| Formula | Space group | Method | Plasma frequency [eV] | Rms Fermi velocity [×10⁵ m/s] | Resistivity times mean free path [×10⁻¹⁶ Ω m²] | Lowest plasma frequency [eV] | Highest plasma frequency [eV] | Resistivity times mean free path along best axis [×10⁻¹⁶ Ω m²] |
|---|---|---|---|---|---|---|---|---|
| MgIn3Ga3 | R-3 | r2SCAN | 7.31 | 10.8 | 10.6 | 6.50 | 7.68 | 9.88 |
| Ga₄Ag₄Cu | I4/mmm, #139 | r2SCAN | 7.07 | 10.6 | 10.9 | 6.39 | 8.27 | 8.37 |